We ran PBE+D3(BJ) on Cd replacing Al in InAlO₃ in R32, No. 155 (12.5% Cd) and found that its net spin moment of the cell is 1 μB and its largest spin moment on one atom is 0.109 μB.